DFT results

| compound | symmetry | theory | DOS near E$_{F}$ (about ±0.4 eV) [states/eV per atom] |
|---|---|---|---|
| SrPd$_{2}$As$_{2}$ | I4/mmm | GGA-PBE | 0.452 |